| crystal | symmetry | case | theory | remark | result |
|---|---|---|---|---|---|
| wurtzite GaN | - | defect pair of a substitutional F impurity at the N site and a substitutional F impurity at the N site, charge 0, atom: F with 3 Ga at 1.92 to 2.35 Å and 1 F at 2.46 Å, part of the defect | r2SCAN ΔSCF | such values missed their lab check, which had only other elements | core-level F 1s binding-energy shift (relative to F on N's site at charge +2) -1.80 eV; initial-state part of the F 1s shift (relative to F on N's site at charge +2) -2.13 eV; final-state (screening) part of the F 1s shift (relative to F on N's site at charge +2) 0.33 eV |
| amorphous InGaZnO4 (cooled at 3 K/ps) | - | Zn atom (neighbours O at 1.92, 2.10 and 2.11 Å; H at 1.58 Å; nearest metal Ga at 2.94 Å; 1.58 Å from the defect) at an O vacancy holding one H (charge -1; as H on metal; the missing O was bonded to 1 Ga and 3 Zn; nearest metals Zn at 2.0 Å, Ga at 2.0 Å, In at 2.1 Å, Zn at 2.8 Å and Ga at 2.9 Å) | r2SCAN ΔSCF | not checked against measurements; a learned potential made the glass; metals trap two of the electrons, and in HSE06 such forms are almost never as stable as charge +1; without the cell's charged background, about 0.2 eV higher per unit of positive charge | core-level Zn 2p binding-energy shift (relative to its element's mean in the defect-free film) 0.22 eV |
| gas-phase reaction Rh2Cl2(CO)4 → Rh2Cl2(CO)3 + CO | - | - | r2SCAN-D4//PBE0-D3(BJ) | not checked against measurements | reaction enthalpy at 298 K 235.0 kJ/mol |
| D0c AlPt$_{3}$ | - | r2SCAN-relaxed structure | DFT (PBEsol) | the lattice has imaginary phonons at 295 K in one or more functionals | ballistic conductance per area (across the (001) plane) 0.504 ×10¹⁵ S/m²; ballistic conductance per area (across the (100) plane) 0.586 ×10¹⁵ S/m²; ballistic conductance per area (across the (110) plane) 0.612 ×10¹⁵ S/m²; ballistic conductance per area (across the (101) plane) 0.582 ×10¹⁵ S/m²; ballistic conductance per area (across the (111) plane) 0.597 ×10¹⁵ S/m² |
| wurtzite AlN with Ca on 16.7% of the cation sites and Sn on 16.7% of the cation sites | - | stress-free, one quasi-random Al32Ca8Sn8N48 cell, single domain | DFT-LDA | not checked against measurements | piezoelectric constant e33 1.52 C/m²; piezoelectric constant e31 -0.69 C/m²; piezoelectric constant e15 -0.42 C/m²; piezoelectric constant e31,f of a clamped film -1.32 C/m² |
| Al3Nb | I4/mmm | randomly placed Nb vacancies, D022 structure, 3.1 per 100 lattice sites, or 12% of the Nb sites | DFT (PBEsol) | - | density 4.31 g/cm³; volume change from the perfect crystal with as many sites (uncertain by 0.5 points or more) -0.4 % |
| polar orthorhombic (Pca21) ZrO$_{2}$ with Ga on 6.25% of the cation sites and F on 3.12% of the anion sites | - | stress-free cell, one SQS of composition Zr$_{30}$Ga$_{2}$O$_{62}$F$_{2}$, uniform +P to -P reversal, polar ↔ spacer layers | r2SCAN+rVV10 | not checked against measurements | switching barrier 45.2 meV per formula unit; energy of the reversed state relative to the start, with the dopants left in place 35.3 meV per formula unit; spontaneous polarization (half the charge switched along c) 45.6 μC/cm² |
| a 4-atom Au cluster on θ-TaN(0001), with a full layer of NH in the places of the next N | - | unreacted with the surface | RPBE | the same calculation in r2SCAN+rVV10 missed its lab check; a larger cell may hold a lower, longer shape; an idealized termination | energy of the heaped or upright form less the flat-lying form -0.18 eV |
| NH$_{3}$ on a clean silicon (100) surface, p(2×2) reconstruction with asymmetric (buckled) dimers | - | molecularly adsorbed at 0.85 per nm² | RPA+rSE@PBEsol//r2SCAN+rVV10 | the same calculation in CCSD(T)-corrected RPA+rSE missed its lab check | adsorption energy (negative if bound) -1.52 eV |
| Cl2 adsorbed on Ge(100)-(2×1), with one Cl on each dimer atom | - | coverage 0.78 per nm², reacted: split into 2 × Cl (on Ge), 1 Cl-Cl bond opened | ωB97M-V//r2SCAN+rVV10 | not checked against measurements; other products may be lower | reactive adsorption energy from the gas (negative if exothermic) -1.79 eV |
| amorphous In-Zn mixed oxide with a molar In-to-Zn ratio of 1:3 | - | O atom (bonded to 4 Zn; 2.62 Å from the defect) at interstitial H (charge +1; as a hydroxyl; nearest metals Zn at 2.3 Å, Zn at 2.4 Å, Zn at 2.4 Å, Zn at 2.6 Å and Zn at 2.6 Å) | r2SCAN meta-GGA | not checked against measurements; a learned potential made the glass; without the cell's charged background, about 0.2 eV higher per unit of positive charge; with the core hole its sign may differ | initial-state O 1s binding-energy shift (relative to its element's mean in the defect-free film) 0.12 eV; initial-state O 1s binding-energy shift (relative to the same atom without the defect) 0.02 eV |
| Mo | Im$\bar{3}$m, #229 | suspended (100)-oriented film, 0.63 nm in thickness,, 4-atomic-layer slab, ordered F adsorption on the top side at a coverage of 10.1 × 10¹⁴ atoms/cm² | PBEsol on rescaled r2SCAN geometries | this method missed its lab check on elements' work functions | work function (mean of the top and bottom faces) 4.68 eV |
| polar orthorhombic (Pca21) Hf$_{0.5}$Zr$_{0.5}$O$_{2}$ with La on 6.25% of the cation sites and F on 3.12% of the anion sites | - | zero external stress, one Hf$_{15}$Zr$_{15}$La$_{2}$O$_{62}$F$_{2}$ SQS supercell, one domain, index 1 for the long axis and 3 for the polar axis, pointing along P relative to fluorite | HSE06 hybrid DFT | not checked against measurements | elastic constant C44 87 GPa; elastic constant C55 73 GPa; elastic constant C66 112 GPa |
| OH-terminated amorphous SiO$_{2}$ (4.1 OH nm⁻²) | - | reaction O-H* + RuCp2 → O-Ru(C5H5)* + CpH (RuCp2 = bis(cyclopentadienyl)ruthenium) at a full inhibitor layer of trimethoxy(propyl)silane (bound by Si(nPr)(OMe)3 + H* → SiC5H13O2* + CH4O; 2.8 per nm²), 10 Pa gas pressure, 1.45 nm² cell | transition-state theory on r2SCAN+rVV10 | not checked against measurements; from a constrained structure, not a true saddle; one patch of a glass that a learned potential made; the final products' energy is unknown; the slab has a lower form; with estimated vibrations | log10 of the net rate per site in s⁻¹, ignoring competing reactions (150 °C) -61.0; log10 of the net rate per site in s⁻¹, ignoring competing reactions (250 °C) -49.5; log10 of the net rate per site in s⁻¹, ignoring competing reactions (350 °C) -41.7 |
| N on O's site in amorphous In-Ga-Zn oxide (In:Ga:Zn = 2:3:1) | - | at an O site originally bonded to Ga at 1.84 Å, Ga at 1.85 Å, In at 2.16 Å | HSE06 (relaxed in HSE06) | a learned potential made the glass; not checked against measurements, and a related check on crystals missed; one site in one model | reaction energy of filling the O vacancy (negative if favourable) (from ½N2, charge 0 when empty and -1 when filled, Fermi level at the conduction band minimum) -0.46 eV; reaction energy of filling the O vacancy (negative if favourable) (from ½N2, charge +2 when empty and -1 when filled, Fermi level at the conduction band minimum) -0.96 eV |
| isolated neutral Pd–I diatomic system | - | head-on impact, CM-frame energies, lowest electronic state obtained | scalar-relativistic LDA | not checked against measurements | distance of closest approach (at 1000 eV) 0.719 Å; distance of closest approach (at 3000 eV) 0.520 Å |
| isolated neutral C–Tl diatomic system | - | pair energy minus the sum of the isolated-atom energies, lowest state found | scalar-relativistic PBE0 | not checked against measurements; lacks spin-orbit coupling, which matters here | interaction energy (1.4 Å apart) 7.828 eV; interaction energy (1.5 Å apart) 4.107 eV; interaction energy (1.6 Å apart) 1.757 eV; interaction energy (1.8 Å apart) -1.149 eV; interaction energy (2 Å apart) -2.411 eV |
| substrate-free Hf$_{0.5}$Zr$_{0.5}$O$_{2}$ film 8 cation layers thick, cut parallel to the ($\bar{1}$11) plane of the monoclinic P21/c crystal | - | alternating Hf and Zr planes, 4 H$_{2}$O adsorbed per 44 Å² cell on each surface | one-shot HSE06 on r2SCAN+rVV10 orbitals and geometries | not checked against measurements; some molecules are loosely bound and turn easily; sensitive to the arrangement of H | change in ionisation energy from the bare film (from the bulk band edge, mean of both faces) -1.67 eV |
| aqueous cleavage of the Si-N bond of SiCl(OH)2-NHSiH3 (a cluster model of nitride with leftover Cl) by HF | - | 3 additional explicit water molecules, 1 M etchant, associative mechanism | ωB97M-V/SMD//B3LYP-D4 | this method missed its lab check | electronic energy of the reactant complex relative to the separated reactants -36.9 kJ/mol; electronic energy of the first transition state relative to the separated reactants (Si-F forms and 2 H transfers) -16.8 kJ/mol; electronic energy of the first intermediate relative to the separated reactants (adduct) -59.8 kJ/mol; electronic energy of the second transition state relative to the separated reactants (H transfer) -48.3 kJ/mol; electronic energy of the second intermediate relative to the separated reactants (adduct) -86.5 kJ/mol; electronic energy of the third transition state relative to the separated reactants (Si-N breaks) -69.2 kJ/mol |
| c-BN | - | substitutional Ta impurity at the B site, charge +2, defect conc. 1E20 cm-3, w/o free-carrier scattering | HSE06 (partly with r2SCAN force constants) + T-matrix and Boltzmann transport | the same calculation in r2SCAN missed its lab check on dopants that give free carriers; the defect's scattering is probably a little low; from a small supercell, whose images affect the defect strongly | mean phonon-defect scattering rate (3 THz) 49 ns⁻¹; mean phonon-defect scattering rate (4 THz) 1400 ns⁻¹; mean phonon-defect scattering rate (6 THz) 64 ns⁻¹; mean phonon-defect scattering rate (8 THz) 64 ns⁻¹; mean phonon-defect scattering rate (12 THz) 120 ns⁻¹; mean phonon-defect scattering rate (16 THz) 140 ns⁻¹ |
| β-Si$_{3}$N$_{4}$ | - | defect pair of an O interstitial and a substitutional O impurity at the N site, charge -1, Cs symmetry, atom: the defect's O with the shorter distance to its nearest Si, with 2 Si as neighbours | r2SCAN meta-GGA | the structure may be metastable in r2SCAN | single-atom (Einstein) wavenumber (stiffest axis, with all other atoms held) 819 cm-1; single-atom (Einstein) wavenumber (middle axis, with all other atoms held) 445 cm-1; single-atom (Einstein) wavenumber (softest axis, with all other atoms held) 314 cm-1 |
| fluorinated monoclinic HfO$_{2}$($\bar{1}$11) surface with 18.3 F atoms per nm² | - | one impact of a neutral 35 eV Ar atom, incident along the normal, aimed at a point 0.1 Å from the highest Hf atom, on a line that passes 0.54 Å from F 1.8 Å above the top and 0.10 Å from Hf at the top, slab at 0 K, depths below the host's highest atom, negative above it | r2SCAN molecular dynamics | one trajectory, not a mean | gain in potential energy (at 36 fs) 13.94 eV; gain in potential energy (at 49.5 fs) 12.58 eV; gain in potential energy (at 78.9 fs) 17.16 eV; gain in potential energy (at 106.6 fs) 19.46 eV; gain in potential energy (at 146.3 fs) 18.49 eV; gain in potential energy (at 172.2 fs) 16.63 eV |
| the aqueous cleavage of the Si-O bond of Si(NH2)2(OH)-OSiH3 (a cluster model of silicon oxynitride) by HF | - | 3 further explicit waters, etchant at 1 mol/L, associative path | LC-ωPBE-D3(BJ)/SMD//B3LYP-D4 | this method missed its lab check; the change with temperature is unreliable; probably overstates the barrier, as another protonated group would leave first | log10 of the Eyring rate per bond in s⁻¹ (80 °C, 1 mol/L of etchant) 1.7 |
| bare W(110) vs. amorphous Si$_{3}$N$_{4}$, NH$_{2}$ and NH densities 4.3 and 4.3 nm⁻² | - | initial uptake of (diisopropylamino)silane after the inhibitor aniline (100 Pa; a layer with a one-molecule gap in each cell wherever it stays), under 10 Pa of precursor | transition-state theory on optB88-vdW//r2SCAN+rVV10 (no better than guessing on published processes) | r2SCAN+rVV10 missed its lab check on sticking probabilities; first steps on ideal surfaces, not a film's selectivity; one patch of a glass that a learned potential made; the slab has a lower form; this approach missed its lab check on selectivity; uptake on Si3N4 may be too low; uptake on W(110) may be too high | log10 of the uptake rate on W(110) over that on Si3N4 (150 °C) 11.4; log10 of the uptake rate on W(110) over that on Si3N4 (250 °C) 10.4; log10 of the uptake rate on W(110) over that on Si3N4 (350 °C) 9.8 |
| polar orthorhombic ZrO$_{2}$ (space group 29) with cation-site Sm at 6.25% and compensating O vacancies on 1.56% of the O sublattice | - | stress-free, single Zr$_{30}$Sm$_{2}$O$_{63}$ special quasirandom structure, lowest-barrier path found without constraints for polarization reversal in 32 formula units | HSE06 on r2SCAN+rVV10 geometries | not checked against measurements | switching barrier 26.8 meV per formula unit |
| gas-phase reaction MoOCl4 + SiF(OH)(OSiH3)2 → Mo(OSiF(OSiH3)2)(OH)Cl4 | - | second reactant: a molecular model of a silanol beside a fluoride; surface modeled: silica | ωB97M-V//ωB97X-D3(BJ) (ωB97X-V for some structures) | not checked against measurements | activation enthalpy at 298 K (from separated reactants, singlet path) 98.5 kJ/mol |
| Ir/TaN/Ir via interface, fcc Ir(111) on both sides, with 3 atomic planes of Ta-terminated rock-salt TaN(111) | - | stacking sequence from the bottom, 4:3:4 surface-cell match, coherency strain at most 0.7%, relative azimuthal rotation of close-packed rows between neighbours 30° then 30°, untwinned leads of identical orientation | DFT (PBEsol) | the same calculation in r2SCAN missed its lab check; an idealized interface | work of adhesion (between the TaN and the upper Ir) 6.30 J/m² |
| WCl$_{4}$⁺ + OH + 2e⁻ channel in electron ionization of gas-phase WCl$_{4}$(OH) | - | - | r2SCAN-D4//ωB97X-D3(BJ) | not checked against measurements | thermochemical threshold energy at 0 K 11.56 eV |
| gas-phase reaction MoO2Br2 + HOSiH2OSiH2OH → MoO(OSiH2OSiH2OH)(OH)Br2 | - | path: proton relay through the neighboring OH; second reactant: a molecular model of a pair of neighbouring silanols; surface modeled: silica | PBE0-D3(BJ)//ωB97X-D3(BJ) | not checked against measurements; the direct proton transfer may be lower | activation enthalpy at 298 K (from separated reactants, singlet path) 29.3 kJ/mol |
| gas-phase dissociative electron attachment e⁻ + Si(NHSiMe3) → Si⁻ + NHSiMe3 | - | - | PBE0-D3(BJ)//ωB97X-D3(BJ) | not checked against measurements | thermochemical threshold energy at 0 K 3.11 eV |
| AlTi$_{2}$N | P6$_{3}$/mmc, #194 | hydrogen trapped by the titanium vacancy, 1 Al and 2 Ti around the hydrogen atom | r2SCAN meta-GGA | rough, from a coarse k-mesh | relaxation volume 0.4 Å³ |
| lone Cs atom on a substrate-free pristine 1H-MoSe$_{2}$ single layer | - | at its landing site | r2SCAN+rVV10 | the spin state depends on the k-mesh | Hirshfeld moment of Cs 0.00 μB; net spin moment 1 μB |